Computed values

Formula	Symmetry	Theory	Result
YRhZnSi2	I-4m2	r²SCAN	ratio of absorption cross-section to particle volume for a small sphere suspended in water at wavelengths of 400 to 700 nm 16 μm²/μm³; ratio of absorption cross-section to particle volume for a small sphere suspended in water at wavelengths of 700 to 1350 nm 6.5 μm²/μm³
AgCu3	P63/mmc	r²SCAN	mean atoms-in-molecules (AIM) basin volume for Cu 12.0 Å^3; mean atoms-in-molecules (AIM) basin volume for Ag 15.9 Å^3
Rb3Ag3MgBr8	R-3m	r2SCAN+rVV10	energy above the convex hull 63 meV atom⁻¹; atomization energy per atom 2.97 eV/atom; crystal density 4.38 g/cm^3
belloite (ClCuHO)	-	HSE	calculated minimum direct energy gap 3.33 eV
C14 Laves phase BaNa2	-	r²SCAN	absorptive part of the interband relative permittivity at 0.5 eV 57; absorptive part of the interband relative permittivity at 0.75 eV 45; absorptive part of the interband relative permittivity at 1 eV 25; absorptive part of the interband relative permittivity at 1.25 eV 16; absorptive part of the interband relative permittivity at 1.5 eV 11; absorptive part of the interband relative permittivity at 2 eV 4.1
SrMg3Zn2	C2/m	r²SCAN	absorptive part of the interband relative permittivity at 0.5 eV 107; absorptive part of the interband relative permittivity at 0.75 eV 53; absorptive part of the interband relative permittivity at 1 eV 33; absorptive part of the interband relative permittivity at 1.25 eV 24; absorptive part of the interband relative permittivity at 1.5 eV 19; absorptive part of the interband relative permittivity at 2 eV 14
BiCaO5V	Pbca	r2SCAN shifted to the HSE06 gap	n(0) 2.07; electronic dielectric constant 4.27; real part of the complex refractive index at 589 nm 2.13; static electronic birefringence 0.014; Δn(589 nm) 0.017; constringence 24
C2H2N4O3	P21/c	r2SCAN+rVV10	valence-band separation Ev1 − Ev2 0.00 eV